Simulation summary

Crystal, Space group, Case, Method, Remark, Theoretical band gap [eV], observed
FeGeN2, No. 194, -, HSE, -, 0.00, -
In3Ga3SSe5, Cm, +1.5% biaxial strain in the (001) plane, MS0, -, 1.11, -
Ba2Te2SeS, No. 1, biaxially strained by +2.4% in the (001) plane, HSE, -, 1.49, -
SiGe3S6Se2, No. 1, -, DFT-LDA, -, 1.60, -
Al5CuNbTi, No. 123, -, HISS, -, 0.00, -
MoNa2F5, No. 123, -, GW (G₀W₀@r2SCAN), not the ground state, 4.19, -
Sr4Y3Sc5O16, Pm, -, HSE, -, 5.18, -
AlRu4Nb3, No. 139, -, optB88-vdW, -, 0.00, -
CaSb2HfO6, No. 146, in the CaSb2TiO6 lattice, HSEsol, -, 3.96, -
CdMgTe2, No. 26, -, r2SCAN+D4, -, 2.11, -
AlGaCu2Te2Se2, No. 5, -, r²SCAN, -, 0.85, -
HfSn2S5Se, Cm, -1.5% uniaxial strain along [001], evGW0@PBEsol, -, 1.44, -
zinc-blende beryllium telluride, -, biaxially strained by +1.2% in the (110) plane, r²SCAN, -, 2.32, unstrained BeTe (F-43m): band gap 2.8 eV (indirect)
Pt2Nb, No. 71, -, HSEsol, -, 0.00, -
CuRhLa2C, No. 123, -, HSE, -, 0.00, -
Ga2Zn2Pt2Sc, No. 166, -, HSE, -, 0.00, -
ZnIn2Te4, R3m, -, TASK, -, 0.54, "ZnIn2Te4 (phase not stated): band gap 1.41 eV (85 K, indirect, unpolarized reflection)"
AlGa4N5, No. 119, -, TASK, -, 3.24, "Al0.2Ga0.8N (alloy, P63mc): optical gap 3.88 eV (film, n-type, on sapphire, from transmission cut-off near 320 nm, nominal composition, optical transmission)"
HgCd2MgSeTe3, No. 8, -, HISS+SOC, -, 1.31, -
InTiHfN, No. 164, -, HSE, -, 0.00, -
YPd7, Fm-3m, -, HSE, -, 0.00, -
Si3GeC6, No. 8, -, HSE, -, 1.48, -
Sr2Pd3In, R-3m, -, rVV10, -, 0.00, -
TiZrHf2N4, No. 156, -, vdW-DF3-opt2, -, 0.00, -